Simulation summary

PBEsol predicts that ordered Ge₀.₂₅Si₀.₇₅ (R3m, #160) has a theoretical minimum direct energy gap of 1.100 eV.
HSE06 gives B1 Ga2 In1 N4 (R3m, #160) a theoretical minimum direct energy gap of 2.100 eV.
DD-RSH-CAM+SOC gives I4 Li2 Pb1 (C2/m, #12) a theoretical minimum direct energy gap of 3.684 eV.
SCAN+rVV10 predicts that Lu₂Ge₂O₇ (lutetium digermanate) (C2/m, #12) has a theoretical minimum direct energy gap of 4.304 eV.